Computed values

HgVO3 (P-1)
functional: r²SCAN+D4
frequency of the lowest Γ-point optical mode: 44 cm-1
highest Γ-point phonon frequency including LO–TO splitting: 1023 cm-1
smallest principal static dielectric constant: 11.23

KICl (I4/mmm)
functional: r²SCAN+rVV10
frequency of the lowest Γ-point optical mode: 33 cm-1
highest Γ-point phonon frequency including LO–TO splitting: 208 cm-1

KAuSe2 (P4/mbm)
functional: r²SCAN+rVV10
frequency of the lowest Γ-point optical mode: 24 cm-1
highest Γ-point phonon frequency including LO–TO splitting: 242 cm-1

RhReAs2Te2 (P21212)
functional: r²SCAN+rVV10
frequency of the lowest Γ-point optical mode: 105 cm-1
highest Γ-point phonon frequency including LO–TO splitting: 289 cm-1

LuBi2O4Br (P4/mmm)
functional: r²SCAN+rVV10
frequency of the lowest Γ-point optical mode: 60 cm-1
highest Γ-point phonon frequency including LO–TO splitting: 559 cm-1
mean infrared-active phonon frequency: 116 cm-1

Pb2P2S6 (P21/c)
functional: r²SCAN+rVV10
frequency of the lowest Γ-point optical mode: 34 cm-1
highest Γ-point phonon frequency including LO–TO splitting: 598 cm-1
smallest principal static dielectric constant: 25.08

LuCuTe2 (P3m1)
functional: r²SCAN+rVV10
frequency of the lowest Γ-point optical mode: 67 cm-1
frequency of the highest phonon mode: 182 cm-1

Ba3CaLa8Se16 (P-4)
functional: r²SCAN+rVV10
frequency of the lowest Γ-point optical mode: 56 cm-1
highest Γ-point phonon frequency including LO–TO splitting: 212 cm-1

CsLiHfSe3 (Cmcm)
functional: r²SCAN+rVV10
frequency of the lowest Γ-point optical mode: 39 cm-1
highest Γ-point phonon frequency including LO–TO splitting: 462 cm-1